Within r²SCAN + spin-orbit coupling, holes in Ruddlesden–Popper Cs₂SnI₂Cl₂ (#139) is found to have a Seebeck coefficient at 300 K and a carrier concentration of 1e+18 cm⁻³ of 428 μV/K, a Seebeck coefficient at 300 K and a carrier concentration of 1e+19 cm⁻³ of 230 μV/K and a Seebeck coefficient at 300 K and a carrier concentration of 1e+20 cm⁻³ of 56 μV/K. Holes in trigonal LaPtSbO₆ (#149) was studied in HSE06 + spin-orbit coupling (remark: The holes are so heavy that they may hop rather than move in bands, which the calculation assumes), where its Seebeck coefficient at 600 K and a carrier concentration of 1e+18 cm⁻³ equals 842 μV/K, its Seebeck coefficient at 600 K and a carrier concentration of 1e+19 cm⁻³ equals 644 μV/K, its Seebeck coefficient at 600 K and a carrier concentration of 1e+20 cm⁻³ equals 445 μV/K and its Seebeck coefficient at 600 K and a carrier concentration of 1e+21 cm⁻³ equals 245 μV/K.